interstitial O atom in the vicinity of the a-HfO₂/a-Al₂O₃ interface, distance to interface 2 = 4.4 Å, in a-HfO₂, local coordination 1 Hf + 2 O at q = +2, 3 Hf at q = -2 by HISS (remark: one site in one model; the same calculation in HSE06 missed its lab check) -> thermodynamic transition level ε(+1/0) relative to the valence band maximum of amorphous HfO₂ 1.15 eV